Simulation summary

Ag1 Br1 F3 Na3 in Pm-3m / WC / CBM effective mass 0.45 m0
Cd1 S1 Se4 Zn4 in I-4m2 / PBEsol (remark: without LO-TO splitting) / ω_max(Γ) 292 cm-1